Relaxed structures from a DFT study of interstitial In near the interface of amorphous Al2O3 on amorphous InGaZn4O7

They can include metastable forms and reference structures, such as a clean host or a free molecule. Learned potentials proposed many of the starting structures, and made any amorphous part.

A periodic cell (Al52Ga11In12O155Zn44, charge +2, net moment 1 μB), relaxed in HSE06:
274
Lattice="11 0 0 0 11 0 0 0 25.5228" pbc="T T T"
Al 3.603 1.337 0.015
Zn 3.644 4.337 0.093
O 5.62 3.914 0.183
Zn 2.397 6.844 0.171
O 8.781 8.065 0.223
Zn 0.547 1.269 0.252
Al 10.764 4.522 0.31
Zn 5.058 8.726 0.283
Ga 6.58 0.511 0.504
Zn 10.742 8.004 0.617
O 6.992 9.756 0.57
O 3.166 8.781 0.734
O 2.985 5.574 1.44
O 5.835 7.373 1.436
In 6.818 5.416 1.483
Zn 8.607 2.143 1.554
O 3.9 1.845 1.687
O 10.426 1.478 1.87
O 10.836 4.454 2.102
In 7.722 8.386 2.101
O 6.765 1.221 2.174
O 0.836 7.576 2.222
O 7.758 3.654 2.399
Zn 4.308 6.611 2.436
In 5.577 2.942 2.496
Zn 1.337 5.674 2.584
Zn 2.371 8.885 2.61
O 8.278 6.451 2.7
O 1.669 10.651 2.924
Zn 10.737 10.832 2.884
O 5.348 5.024 3.006
O 9.518 9.291 2.983
Ga 2.985 0.936 3.066
Zn 0.302 2.773 3.165
Zn 10.542 7.745 3.729
O 3.722 7.911 3.711
O 6.941 9.441 3.674
O 4.36 0.011 3.826
Zn 6.28 0.324 3.827
O 2.118 2.418 3.8
In 8.936 4.752 3.765
O 5.154 2.639 4.524
O 1.959 5.415 4.466
Zn 5.292 8.792 4.541
Ga 8.627 9.957 4.621
O 10.244 0.113 4.835
O 10.237 3.347 4.761
Zn 5.785 5.689 4.802
In 3.26 3.714 4.96
O 9.939 6.254 5.014
O 0.899 8.349 5.031
Zn 2.571 7.279 5.177
O 7.621 0.394 5.305
O 7.565 4.963 5.404
Zn 0.893 10.276 5.481
O 6.33 7.33 5.627
Zn 4.251 0.479 5.715
In 0.371 4.835 5.778
O 8.935 8.578 5.777
Zn 9.403 1.552 5.938
Ga 8.102 6.84 5.957
O 4.588 4.792 6.064
O 2.409 0.233 6.24
In 6.386 3.234 6.248
O 5.086 9.757 6.2
O 1.844 3.563 6.689
In 10.681 7.913 6.769
O 3.262 7.745 6.91
Zn 6.623 10.836 6.93
O 5.349 1.458 7.04
Zn 1.522 1.625 7.147
O 8.13 2.398 7.152
Zn 5.365 8.194 7.319
O 0.574 6.126 7.455
O 0.71 9.524 7.497
Zn 2.796 9.593 7.485
O 10.681 1.478 7.607
O 8.796 6.947 7.758
Zn 4.678 5.197 7.965
O 6.192 4.036 8.221
Zn 2.336 6.791 8.277
O 6.742 9.621 8.436
Zn 4.238 1.185 8.611
Zn 9.675 2.848 8.557
Ga 1.983 3.844 8.574
O 5.628 6.773 8.581
Zn 0.014 10.859 8.706
Zn 6.981 2.373 8.84
O 2.554 2.123 8.917
Zn 7.272 5.606 8.916
Zn 10.234 5.701 9.014
O 3.84 10.307 8.959
O 3.124 5.133 9.135
In 8.301 8.526 9.213
O 8.767 4.452 9.335
O 0.391 4.002 9.426
O 9.498 10.132 9.72
O 2.333 7.767 9.871
O 5.685 1.395 9.958
O 8.555 2.039 10.091
Zn 5.682 10.242 10.11
O 10.447 7.138 10.279
O 1.166 10.976 10.285
O 7.535 7.071 10.449
Zn 5.524 7.282 10.442
In 2.841 9.616 10.73
Ga 8.56 0.376 10.847
In 2.145 1.688 11.012
Ga 8.423 3.667 11.131
Ga 1.08 7.276 11.086
O 6.602 3.898 11.346
Zn 3.472 5.103 11.262
O 4.754 8.847 11.266
O 7.194 10.331 11.341
Ga 5.4 2.477 11.406
Zn 0.413 4.397 11.401
Zn 10.778 9.984 11.443
O 3.699 3.181 11.506
O 3.484 0.319 11.836
O 9.603 4.931 11.833
Zn 8.991 6.955 11.757
O 4.941 6.139 11.966
O 1.705 5.775 12.052
O 1.196 8.822 12.068
O 9.774 0.435 12.201
O 0.73 2.659 12.165
O 9.415 8.655 12.661
Zn 6.474 5.299 12.777
O 8.457 2.641 12.886
Zn 4.729 7.846 13
Zn 7.752 9.577 13.027
O 5.633 1.631 13.133
Ga 10.19 1.989 13.143
Al 4.121 0.538 13.434
O 8.006 6.234 13.606
Zn 0.022 8.583 13.716
Zn 9.672 5.281 13.791
O 3.002 7.54 13.879
Al 2.005 6.079 14.018
Ga 7.113 2.424 14.11
Zn 1.58 2.693 14.147
Zn 4.315 3.257 14.075
O 6.346 8.318 14.106
O 2.737 4.441 14.22
O 0.221 6.665 14.222
O 3.199 1.667 14.308
O 6.188 4.069 14.331
O 4.227 9.983 14.336
O 0.217 1.249 14.42
O 10.531 3.72 14.374
O 7.212 10.638 14.596
Al 2.859 8.921 14.946
O 1.242 9.625 14.867
Al 7.58 7.314 14.96
Al 5.793 9.76 15.233
Al 0.373 0.008 15.561
O 7.802 1.89 15.754
O 9.046 7.833 15.829
O 9.716 10.427 15.944
Al 8.131 0.186 15.959
Al 5.896 4.767 16.045
O 4.375 5.721 15.99
O 1.828 6.018 15.972
Al 0.187 6.701 16.043
Al 10.751 3.774 16.088
Al 2.971 4.465 16.114
O 4.596 3.262 16.159
O 6.881 6.353 16.246
O 1.491 3.282 16.256
O 5.329 0.177 16.531
O 10.082 5.416 16.546
O 3.193 8.407 16.59
O 6.349 8.896 16.682
Al 9.739 8.969 16.941
O 7.377 4.138 16.972
O 0.885 0.544 17.074
Al 4.835 1.793 17.102
O 0.324 8.172 17.07
O 9.862 2.853 17.221
Al 3.533 6.523 17.38
Al 1.599 2.009 17.503
Al 7.961 2.532 17.509
Al 8.496 5.404 17.461
O 7.73 0.022 17.705
Al 6.434 7.474 17.788
Al 1.914 8.638 17.81
O 3.267 1.549 17.922
O 3.096 4.756 17.886
Al 6.072 10.249 17.93
O 6.163 2.332 18.216
O 5.036 6.59 18.441
O 7.781 6.608 18.565
O 2.43 7.196 18.614
O 9.479 9.442 18.64
O 2.18 10.026 18.818
O 1.089 2.934 18.929
O 9.172 4.575 19.028
O 8.798 1.907 19.076
Al 10.187 3.086 19.058
O 6.02 8.847 19.066
Al 8.929 0.146 19.19
Al 3.286 0.334 19.206
O 5.043 0.113 19.264
Al 2.533 4.158 19.384
Al 5.739 3.13 19.712
O 1.231 5.258 20.045
Al 9.996 8.489 20.008
O 3.94 3.153 20.054
O 6.479 4.718 20.07
Al 8.213 5.604 20.091
Al 5.241 5.982 20.085
O 0.718 8.397 20.156
O 10.648 0.232 20.284
Al 2.08 6.943 20.316
O 9.366 6.959 20.415
Al 1.167 10.126 20.401
Al 5.046 8.695 20.53
O 7.748 10.876 20.525
Al 6.074 0.379 20.743
O 3.642 5.645 20.674
O 2.423 0.411 20.765
O 3.323 8.368 20.947
O 10.507 3.058 20.958
O 5.85 2.068 21.12
O 5.913 7.241 21.2
Al 0.72 4.282 21.365
Al 10.762 1.429 21.646
O 9.405 9.123 21.59
O 5.319 10.04 21.614
Al 4.173 2.667 21.814
O 8.497 5.491 22.011
O 2.316 3.707 22.052
O 1.847 6.636 22.115
Al 9.068 7.294 22.114
Al 8.449 10.564 22.147
O 0.932 10.05 22.358
O 9.253 1.197 22.529
Al 3.349 5.365 22.508
Al 2.344 0.315 22.557
O 3.947 1.15 22.741
Al 2.942 8.104 22.698
O 4.734 4.074 22.798
O 1.08 1.63 22.894
O 10.971 4.722 22.902
Al 9.176 4.256 23.025
Al 5.93 7.283 23.041
O 6.881 0.291 23.05
O 4.188 6.907 23.167
O 7.581 3.313 23.307
O 10.421 7.453 23.264
O 7.766 7.749 23.251
Al 5.07 10.626 23.318
Al 10.645 9.283 23.403
O 3.264 9.844 23.456
Al 7.913 1.618 23.606
Al 0.834 6.336 23.619
Al 1.698 3.257 23.771
O 9.016 10.009 23.807
Al 6.08 4.152 23.937
O 6.405 5.849 24.015
O 5.828 8.925 24.005
O 2.336 5.125 24.101
O 1.892 7.886 24.172
Al 7.719 9.101 24.553
O 3.112 2.752 24.721
O 9.273 4.518 24.826
In 8.28 6.305 24.834
Al 2.131 9.571 24.978
O 5.019 0.394 25.062
O 0.319 9.573 25.088
O 0.528 3.107 25.151
O 7.975 1.49 25.338
O 2.182 0.319 25.446
O 0.323 6.148 25.408

A periodic cell (Al52Ga11In12O155Zn44, charge +1), relaxed in HSE06:
274
Lattice="11 0 0 0 11 0 0 0 25.5228" pbc="T T T"
Al 3.58 1.311 0.022
Zn 3.577 4.334 0.06
O 8.452 7.67 0.064
O 5.567 3.97 0.17
Zn 0.475 1.394 0.282
Zn 2.339 6.893 0.274
Zn 5.041 8.575 0.333
Al 10.698 4.577 0.411
Ga 6.56 0.488 0.525
O 7.083 9.752 0.533
In 7.496 5.741 0.654
In 10.439 7.902 0.73
O 3.175 8.802 0.745
O 3.021 5.583 1.426
O 5.975 7.219 1.419
Zn 8.578 2.306 1.467
O 3.932 1.888 1.664
O 6.811 1.383 2.096
O 10.33 1.818 2.123
O 7.732 4.001 2.089
In 7.702 8.419 2.099
O 10.866 4.574 2.204
O 0.97 7.572 2.217
In 5.696 3.238 2.284
Zn 4.44 6.54 2.416
O 8.655 6.567 2.422
O 9.738 9.177 2.408
Zn 1.434 5.692 2.639
Zn 2.425 8.946 2.606
Zn 10.634 10.945 2.553
Ga 3.053 1.001 3.044
O 1.665 10.72 3.014
Zn 0.373 2.854 3.325
O 4.874 4.91 3.337
In 9.001 4.846 3.612
O 3.838 7.97 3.635
O 7.066 9.673 3.589
Zn 10.54 7.817 3.717
O 4.401 0.049 3.839
Zn 6.276 0.74 3.897
O 2.227 2.476 3.857
O 5.551 2.598 4.379
Zn 5.363 8.974 4.441
O 2.021 5.495 4.507
O 10.183 0.111 4.614
In 3.475 3.88 4.716
Ga 8.572 10.122 4.662
O 10.214 3.404 4.837
Zn 5.796 5.761 4.838
O 10.026 6.264 4.971
O 0.966 8.433 4.975
Zn 1.011 10.4 5.003
Zn 2.653 7.364 5.112
O 7.622 5.066 5.263
O 7.631 0.507 5.416
O 9.078 8.554 5.418
O 6.401 7.433 5.519
Zn 4.198 0.443 5.748
In 0.429 4.867 5.79
Ga 8.173 6.881 5.845
Zn 9.444 1.661 5.88
O 4.702 4.703 6.112
O 2.332 0.197 6.185
In 6.449 3.261 6.218
O 5.153 9.787 6.173
O 1.871 3.599 6.688
In 10.74 7.981 6.69
O 3.28 7.777 6.885
O 5.3 1.508 7.005
Zn 1.533 1.68 7.042
Zn 6.59 10.914 6.987
O 8.171 2.474 7.168
Zn 5.339 8.202 7.251
O 10.693 1.494 7.548
O 0.595 6.181 7.455
Zn 2.679 9.606 7.486
O 8.849 7.12 7.636
O 0.712 9.431 7.682
Zn 4.702 5.167 7.997
O 6.255 4.07 8.231
Zn 2.351 6.825 8.267
Zn 9.712 2.891 8.535
Ga 1.998 3.852 8.548
O 5.649 6.802 8.529
O 6.763 9.69 8.463
Zn 4.23 1.205 8.601
Zn 0.026 10.905 8.686
Zn 7.013 2.408 8.84
O 2.55 2.129 8.914
Zn 7.295 5.644 8.908
O 3.826 10.318 8.905
Zn 10.3 5.745 8.994
O 3.137 5.143 9.132
In 8.339 8.579 9.172
O 8.812 4.527 9.321
O 0.413 4.016 9.43
O 9.501 10.188 9.731
O 5.696 1.427 9.935
O 2.416 7.732 9.91
O 8.594 2.088 10.089
Zn 5.709 10.282 10.123
O 1.174 0.005 10.286
O 10.482 7.151 10.294
O 7.564 7.119 10.403
Zn 5.537 7.32 10.398
In 2.852 9.64 10.688
Ga 8.576 0.425 10.866
In 2.155 1.715 11.008
Ga 8.444 3.706 11.12
Ga 1.117 7.286 11.096
Zn 3.484 5.133 11.239
O 4.777 8.879 11.244
O 6.621 3.918 11.34
Ga 5.416 2.494 11.4
Zn 0.43 4.411 11.404
Zn 10.795 10.006 11.43
O 7.191 10.421 11.388
O 3.719 3.207 11.514
Zn 9.005 6.976 11.737
O 3.51 0.337 11.808
O 9.619 4.952 11.843
O 4.965 6.17 11.933
O 1.722 5.781 12.07
O 1.214 8.843 12.061
O 9.8 0.457 12.211
O 0.741 2.675 12.184
O 9.422 8.669 12.658
Zn 6.473 5.311 12.78
O 8.458 2.656 12.889
Zn 4.732 7.869 12.976
Zn 7.761 9.595 13.034
O 5.641 1.642 13.128
Ga 10.192 2.011 13.161
Al 4.134 0.538 13.414
O 8.005 6.249 13.603
Zn 0.033 8.586 13.707
Zn 9.67 5.299 13.803
O 3.015 7.538 13.888
Al 2.019 6.075 14.043
Ga 7.117 2.429 14.116
Zn 4.308 3.261 14.066
O 6.346 8.332 14.094
Zn 1.581 2.682 14.161
O 2.721 4.428 14.243
O 0.234 6.671 14.246
O 3.201 1.659 14.285
O 6.181 4.072 14.332
O 4.229 9.987 14.329
O 10.513 3.734 14.398
O 0.198 1.264 14.453
O 7.21 10.642 14.611
Al 2.859 8.928 14.948
O 1.243 9.637 14.86
Al 7.56 7.316 14.967
Al 5.791 9.758 15.24
Al 0.365 0.006 15.577
O 7.797 1.886 15.767
O 9.021 7.824 15.85
Al 8.124 0.179 15.98
Al 5.886 4.769 16.049
O 4.338 5.678 16.008
O 1.835 6.012 16.007
O 9.71 10.419 15.963
Al 10.751 3.766 16.112
Al 2.966 4.42 16.148
Al 0.197 6.7 16.067
O 4.588 3.236 16.156
O 6.802 6.365 16.215
O 1.484 3.256 16.267
O 5.321 0.155 16.547
O 10.102 5.414 16.587
O 3.178 8.408 16.591
O 6.345 8.887 16.685
O 7.384 4.148 16.974
Al 9.72 8.959 16.963
O 0.886 0.538 17.089
Al 4.831 1.772 17.101
O 0.317 8.183 17.069
O 9.84 2.872 17.251
Al 3.479 6.484 17.384
Al 1.605 2 17.535
Al 7.952 2.531 17.52
Al 8.539 5.357 17.527
O 7.726 10.996 17.722
Al 6.401 7.44 17.771
Al 1.91 8.637 17.817
O 3.274 1.526 17.932
O 3.065 4.71 17.933
Al 6.069 10.226 17.951
O 6.16 2.317 18.204
O 4.993 6.563 18.422
O 7.75 6.571 18.551
O 2.385 7.175 18.613
O 9.475 9.426 18.667
O 2.197 10.014 18.834
O 1.083 2.928 18.939
O 8.776 1.887 19.087
Al 10.183 3.066 19.1
O 9.158 4.568 19.091
O 5.986 8.811 19.062
Al 8.925 0.128 19.22
Al 3.305 0.326 19.229
O 5.063 0.106 19.302
Al 2.502 4.167 19.48
Al 5.734 3.069 19.719
O 6.435 4.668 20.048
Al 5.167 5.903 20.043
O 3.94 3.082 20.105
O 1.121 5.262 20.079
Al 8.15 5.604 20.128
Al 9.985 8.495 20.056
O 0.706 8.387 20.159
O 10.655 0.23 20.279
Al 2.008 6.929 20.317
O 9.258 7.013 20.448
Al 1.172 10.127 20.401
Al 5.03 8.614 20.533
O 7.745 10.785 20.548
O 3.554 5.551 20.62
Al 6.077 0.306 20.809
O 2.432 0.406 20.773
O 10.501 3.008 20.948
O 3.304 8.306 20.948
O 5.906 2.029 21.146
O 5.838 7.124 21.153
Al 0.573 4.313 21.427
O 5.298 9.949 21.64
Al 10.721 1.411 21.671
O 9.541 9.184 21.666
Al 4.247 2.611 21.841
O 8.392 5.505 22.022
O 2.197 3.743 22.056
O 1.828 6.61 22.125
Al 8.986 7.233 22.169
Al 8.377 10.456 22.203
O 0.975 10.027 22.341
Al 3.279 5.315 22.489
Al 2.338 0.312 22.561
O 9.212 1.084 22.558
O 3.963 1.111 22.744
Al 2.97 8.043 22.709
O 4.717 4.068 22.796
O 1.056 1.609 22.911
O 7.598 7.982 22.908
O 6.835 0.257 23.009
O 10.809 4.747 22.989
Al 5.957 7.196 23.019
O 4.206 6.809 23.137
O 10.415 7.395 23.218
Al 10.655 9.173 23.232
O 7.543 3.381 23.397
Al 8.977 4.559 23.361
Al 5.041 10.547 23.354
Al 7.822 1.662 23.497
O 3.259 9.814 23.457
Al 0.823 6.308 23.645
Al 1.657 3.254 23.785
O 8.973 9.869 23.913
Al 6.034 4.238 23.971
O 2.293 5.098 24.095
O 5.739 8.829 24.086
O 6.554 5.892 24.152
O 1.942 7.837 24.187
Al 7.601 8.829 24.506
O 3.082 2.715 24.699
O 0.275 9.394 24.982
Al 2.125 9.555 24.961
O 5.008 0.363 25.073
O 9.094 4.696 25.147
O 7.947 1.437 25.24
O 0.53 3.229 25.204
Zn 9.671 10.986 25.346
O 0.341 6.159 25.446
O 2.162 0.284 25.475

A periodic cell (Al52Ga11In12O155Zn44, charge +2, net moment 1 μB), relaxed in HSE06:
274
Lattice="11 0 0 0 11 0 0 0 25.5228" pbc="T T T"
Al 3.6 1.323 0.05
O 8.436 7.656 0.045
Zn 3.59 4.353 0.057
Zn 0.53 1.375 0.237
O 5.579 3.966 0.172
Zn 2.279 6.876 0.263
Zn 4.902 8.398 0.255
Al 10.682 4.56 0.371
Ga 6.617 0.528 0.51
O 7.464 9.919 0.494
In 7.494 5.75 0.644
In 10.421 7.875 0.733
O 3.114 8.778 0.757
O 3.023 5.595 1.418
O 5.972 7.249 1.411
Zn 8.601 2.353 1.5
O 3.95 1.878 1.692
O 10.388 1.659 1.957
O 6.848 1.411 2.088
O 7.743 4.021 2.095
In 7.702 8.448 2.07
O 10.865 4.5 2.158
O 0.938 7.526 2.211
In 5.688 3.239 2.291
Zn 4.431 6.54 2.43
O 8.696 6.601 2.416
O 9.748 9.213 2.354
Zn 1.423 5.653 2.63
Zn 2.378 8.91 2.653
Zn 10.731 10.879 2.729
O 1.687 10.694 3.018
Ga 3.052 0.97 3.065
Zn 0.359 2.8 3.241
O 4.872 4.907 3.333
In 8.995 4.859 3.621
O 3.825 7.955 3.641
O 7.048 9.677 3.566
Zn 10.495 7.786 3.699
O 4.425 0.035 3.841
O 2.21 2.464 3.827
Zn 6.283 0.742 3.888
O 5.552 2.592 4.377
Zn 5.328 8.992 4.441
O 2.017 5.462 4.489
O 10.169 0.08 4.67
In 3.464 3.856 4.71
Ga 8.537 10.097 4.677
O 10.206 3.348 4.757
Zn 5.764 5.764 4.851
O 0.947 8.379 4.935
O 10.045 6.205 4.978
Zn 2.635 7.332 5.111
O 7.605 5.08 5.255
O 9.076 8.489 5.311
Zn 0.912 10.313 5.308
O 7.615 0.486 5.425
O 6.368 7.44 5.524
Zn 4.223 0.46 5.745
In 0.428 4.808 5.769
Ga 8.13 6.878 5.849
Zn 9.437 1.658 5.889
O 4.688 4.684 6.11
O 2.375 0.229 6.199
In 6.441 3.257 6.223
O 5.137 9.783 6.186
O 1.877 3.595 6.687
In 10.724 7.903 6.665
O 3.26 7.781 6.876
O 5.316 1.507 7.017
Zn 6.578 10.899 7.006
Zn 1.551 1.681 7.072
O 8.172 2.484 7.157
Zn 5.341 8.197 7.262
O 0.65 9.555 7.415
O 10.697 1.51 7.539
O 0.592 6.14 7.451
Zn 2.71 9.61 7.484
O 8.852 7.153 7.607
Zn 4.692 5.15 7.998
O 6.244 4.056 8.236
Zn 2.359 6.796 8.248
Zn 9.713 2.889 8.541
O 5.633 6.786 8.531
O 6.758 9.659 8.463
Zn 4.234 1.208 8.61
Ga 1.992 3.858 8.555
Zn 0.019 10.895 8.659
Zn 7.013 2.397 8.841
O 2.555 2.137 8.915
Zn 7.267 5.616 8.949
O 3.826 10.321 8.912
Zn 10.3 5.726 9.007
O 3.131 5.149 9.139
In 8.343 8.566 9.193
O 8.807 4.52 9.318
O 0.409 4.008 9.437
O 9.512 10.183 9.71
O 2.323 7.796 9.833
O 5.702 1.413 9.942
O 8.592 2.081 10.084
Zn 5.708 10.269 10.125
O 1.172 10.993 10.249
O 10.45 7.168 10.27
O 7.553 7.099 10.403
Zn 5.53 7.309 10.4
In 2.851 9.639 10.697
Ga 8.581 0.416 10.856
In 2.146 1.707 11.002
Ga 8.446 3.696 11.127
Ga 1.093 7.296 11.072
O 4.764 8.865 11.239
O 6.622 3.918 11.332
Zn 3.482 5.118 11.263
Ga 5.417 2.492 11.4
Zn 0.433 4.41 11.414
Zn 10.799 10.009 11.425
O 7.209 10.385 11.366
O 3.716 3.196 11.505
Zn 8.993 6.971 11.746
O 3.494 0.333 11.815
O 9.62 4.952 11.838
O 4.962 6.165 11.937
O 1.717 5.798 12.046
O 1.212 8.841 12.054
O 9.805 0.458 12.199
O 0.743 2.672 12.18
O 9.425 8.668 12.651
Zn 6.473 5.307 12.782
O 8.457 2.649 12.885
Zn 4.735 7.864 12.984
Zn 7.766 9.593 13.038
O 5.643 1.637 13.124
Ga 10.194 2.009 13.16
Al 4.131 0.541 13.418
O 8.007 6.248 13.601
Zn 0.034 8.586 13.705
Zn 9.673 5.299 13.802
O 3.014 7.544 13.884
Al 2.018 6.084 14.042
Ga 7.117 2.426 14.117
Zn 4.312 3.265 14.075
O 6.346 8.328 14.1
Zn 1.585 2.684 14.161
O 2.724 4.438 14.233
O 0.234 6.67 14.242
O 3.207 1.666 14.294
O 6.184 4.071 14.332
O 4.231 9.989 14.329
O 0.206 1.261 14.444
O 10.513 3.729 14.392
O 7.212 10.638 14.613
Al 2.861 8.931 14.947
O 1.242 9.634 14.859
Al 7.567 7.315 14.969
Al 5.79 9.757 15.243
Al 0.37 0.008 15.574
O 7.795 1.885 15.768
O 9.029 7.832 15.844
Al 8.126 0.179 15.98
O 4.348 5.689 16.006
O 1.837 6.019 16.005
O 9.715 10.428 15.966
Al 10.749 3.769 16.106
Al 2.966 4.435 16.145
Al 5.89 4.768 16.053
Al 0.195 6.701 16.065
O 4.592 3.245 16.161
O 6.83 6.358 16.229
O 1.486 3.267 16.262
O 5.322 0.156 16.551
O 10.095 5.416 16.578
O 3.183 8.412 16.59
O 6.337 8.884 16.692
O 7.378 4.142 16.982
Al 9.728 8.964 16.959
O 0.9 0.541 17.082
Al 4.835 1.778 17.1
O 0.321 8.181 17.074
O 9.844 2.869 17.246
Al 3.49 6.497 17.383
Al 1.61 2.007 17.527
Al 7.957 2.531 17.522
Al 8.525 5.369 17.514
O 7.725 10.993 17.724
Al 6.408 7.446 17.783
Al 1.916 8.642 17.814
O 3.279 1.54 17.938
O 3.071 4.723 17.932
Al 6.068 10.224 17.952
O 6.16 2.312 18.215
O 5.001 6.566 18.427
O 7.756 6.581 18.564
O 2.405 7.189 18.619
O 9.484 9.429 18.665
O 2.197 10.021 18.833
O 1.087 2.936 18.933
O 8.789 1.884 19.087
Al 10.186 3.072 19.09
O 9.155 4.568 19.082
O 5.993 8.817 19.08
Al 8.927 0.126 19.213
Al 3.302 0.332 19.224
O 5.055 0.097 19.308
Al 2.495 4.169 19.467
Al 5.731 3.081 19.719
Al 5.168 5.915 20.05
Al 10.003 8.485 20.04
O 3.937 3.105 20.117
O 6.433 4.677 20.056
O 1.134 5.275 20.079
Al 8.158 5.606 20.122
O 0.722 8.387 20.163
O 10.681 0.229 20.288
Al 2.022 6.939 20.32
O 9.293 6.996 20.448
Al 1.189 10.123 20.404
O 7.744 10.803 20.549
O 3.558 5.582 20.647
Al 5.031 8.637 20.551
Al 6.073 0.315 20.792
O 2.454 0.403 20.784
O 10.512 3.021 20.944
O 3.303 8.341 20.97
O 5.898 2.032 21.149
O 5.819 7.136 21.174
Al 0.569 4.335 21.421
O 9.547 9.183 21.64
Al 10.743 1.424 21.656
O 5.324 9.966 21.674
Al 4.253 2.623 21.846
O 8.357 5.535 22.025
O 2.184 3.761 22.072
O 1.827 6.632 22.137
Al 8.979 7.264 22.155
Al 8.398 10.475 22.186
O 1.01 10.005 22.362
O 9.236 1.1 22.539
Al 3.272 5.344 22.503
Al 2.361 0.31 22.567
Al 2.939 8.085 22.722
O 3.973 1.131 22.779
O 4.703 4.084 22.814
O 1.071 1.595 22.919
O 7.583 8.01 22.895
O 10.787 4.788 22.969
Al 5.958 7.207 23.022
O 6.87 0.274 23.065
O 4.192 6.87 23.194
O 10.39 7.423 23.241
Al 10.659 9.197 23.234
Al 8.962 4.583 23.345
O 7.542 3.384 23.401
Al 5.071 10.579 23.382
Al 7.878 1.676 23.503
O 3.281 9.831 23.505
Al 0.792 6.323 23.627
Al 1.663 3.251 23.777
O 9.015 9.878 23.863
Al 6.035 4.242 23.969
O 2.283 5.117 24.109
O 6.536 5.902 24.158
O 1.867 7.888 24.19
O 5.788 8.872 24.179
Al 7.64 8.852 24.487
O 3.056 2.723 24.743
Al 2.096 9.571 24.985
O 5.049 0.388 25.109
O 0.462 3.194 25.136
O 9.075 4.704 25.134
O 0.221 9.486 25.051
O 8.095 1.455 25.255
O 0.321 6.147 25.432
O 2.159 0.3 25.5
Zn 9.476 10.857 25.486
